DFT results

Task: estimate the revPBE result for Co₂FeMg in No. 225.
Answer: calculated E_g 0.00 eV

Task: estimate the rev-vdW-DF2 result for Mo₂TiS₆ in No. 12 (at the lattice parameters of Hf₂TiS₆).
Answer: calculated E_g 0.00 eV